Computed values

Crystal & Space group & Case & Theory & Result & observed \\
\hline
rhombohedral RbAgF6 & No. 148 & - & GGA-PBEsol & lowest zone-center optical phonon frequency (negative if imaginary) 66.36 cm-1 & - \\
rhombohedral Zr3In2 & No. 166 & - & PET-OMat-S (machine-learned potential) & lowest zone-center optical phonon frequency (negative if imaginary) 87.72 cm-1 & - \\
rhombohedral CsRhS2 & No. 160 & - & MACE-MPA-0 (machine-learned potential) & lowest zone-center optical phonon frequency (negative if imaginary) 60.98 cm-1 & - \\
FeRu3 & Pmm2 & - & MACE-MPA-0 (machine-learned potential) & lowest zone-center optical phonon frequency (negative if imaginary) 112.3 cm-1 & - \\
tetragonal U3Si & No. 139 & started as Fmmm & PET-OMat-S (machine-learned potential) & lowest zone-center optical phonon frequency (negative if imaginary) 44.67 cm-1 & - \\
monoclinic Pb3CdSeTe3 & No. 8 & - & GFN1-xTB (tight binding) & lowest zone-center optical phonon frequency (negative if imaginary) 55.08 cm-1 & - \\
triclinic C2H6N10S2 & No. 2 & - & rVV10 & lowest zone-center optical phonon frequency (negative if imaginary) 93.03 cm-1 & - \\
rhombohedral Ru2Co4Cu & No. 160 & - & MACE-MPA-0 (machine-learned potential) & lowest zone-center optical phonon frequency (negative if imaginary) 57.46 cm-1 & - \\
tetragonal Co5Ni3 & No. 119 & - & MACE-MPA-0 (machine-learned potential) & lowest zone-center optical phonon frequency (negative if imaginary) 151.3 cm-1 & - \\
orthorhombic Pb2GeCdTe4 & No. 65 & - & PET-OMat-S (machine-learned potential) & lowest zone-center optical phonon frequency (negative if imaginary) -63.72 cm-1 & - \\
Co4PdFe & Cm & - & MACE-MPA-0 (machine-learned potential) & lowest zone-center optical phonon frequency (negative if imaginary) 100.1 cm-1 & - \\
Sc4As3N & Pm-3m & - & PET-OMat-S (machine-learned potential) & lowest zone-center optical phonon frequency (negative if imaginary) -274.4 cm-1 & - \\
Cu2CdSiTe4 & Aem2 & - & HSE & lowest zone-center optical phonon frequency (negative if imaginary) 33.36 cm-1 & - \\
orthorhombic CdSnS2 & No. 38 & - & rVV10 & lowest zone-center optical phonon frequency (negative if imaginary) 35.42 cm-1 & - \\
TiGaBr6 & R-3 & - & SevenNet-l3i5 (machine-learned potential) & lowest zone-center optical phonon frequency (negative if imaginary) 11.32 cm-1 & - \\
monoclinic Ga3BP2Sb2 & No. 8 & - & SevenNet-l3i5 (machine-learned potential) & lowest zone-center optical phonon frequency (negative if imaginary) 38.58 cm-1 & - \\
orthorhombic ordered Ta0.5Nb0.5As & No. 44 & +1.2% biaxial strain in the (001) plane & PET-OMat-S (machine-learned potential) & lowest zone-center optical phonon frequency (negative if imaginary) 129.5 cm-1 & - \\
orthorhombic NaH6PO6 & No. 19 & at 2.5 GPa & GGA-PBEsol & lowest zone-center optical phonon frequency (negative if imaginary) 65.53 cm-1; ε_∞ (isotropic average) 2.359; isotropically averaged refractive index n(λ → ∞) 1.536 & NaH6PO6 (P212121) at ambient pressure: refractive index = 1.4629 (at 589 nm) \\
trigonal Cs2LiCrH6 & No. 164 & - & WC & lowest zone-center optical phonon frequency (negative if imaginary) 43.08 cm-1 & - \\
trigonal Al4NAsSb2 & No. 156 & - & PET-OMat-S (machine-learned potential) & lowest zone-center optical phonon frequency (negative if imaginary) -88.53 cm-1 & - \\
cubic BaRhSi & No. 198 & - & PET-OMat-S (machine-learned potential) & lowest zone-center optical phonon frequency (negative if imaginary) 57.55 cm-1 & - \\
Mn5Fe2Ni3 & P4/mmm & - & PET-OMat-S (machine-learned potential) & lowest zone-center optical phonon frequency (negative if imaginary) 77.64 cm-1 & - \\
TiFePt2 & I4/mmm & - & GGA-PBEsol & lowest zone-center optical phonon frequency (negative if imaginary) 106.3 cm-1 & - \\
BaSrO4 & C2/m & - & PBEsol+D3(BJ) & lowest zone-center optical phonon frequency (negative if imaginary) 52.99 cm-1 & - \\
cubic BaSrHgSi & No. 216 & - & GGA-PBEsol & lowest zone-center optical phonon frequency (negative if imaginary) 62.87 cm-1 & - \\
cubic YAgCuPb & No. 216 & - & r²SCAN & lowest zone-center optical phonon frequency (negative if imaginary) 89.51 cm-1 & - \\
orthorhombic ordered TaGa0.75Al0.25 & No. 25 & - & GGA-PBEsol & lowest zone-center optical phonon frequency (negative if imaginary) 43.35 cm-1 & - \\
triclinic HgMn2Zn2STe4 & No. 1 & - & SevenNet-0 (machine-learned potential) & lowest zone-center optical phonon frequency (negative if imaginary) 27.13 cm-1 & - \\
rhombohedral RbAlBiH & No. 160 & - & GGA-PBEsol & lowest zone-center optical phonon frequency (negative if imaginary) 60.69 cm-1 & - \\
HfTiN2H2 & P4mm & - & GGA-PBEsol & lowest zone-center optical phonon frequency (negative if imaginary) -339.4 cm-1 & - \\
triclinic C10H12N2O8S2 & No. 2 & at 2 GPa & rVV10 & lowest zone-center optical phonon frequency (negative if imaginary) 61.42 cm-1 & - \\
monoclinic Na6H4ClF & No. 12 & - & PET-MAD-S 1.6 (machine-learned potential) & lowest zone-center optical phonon frequency (negative if imaginary) 90.74 cm-1 & - \\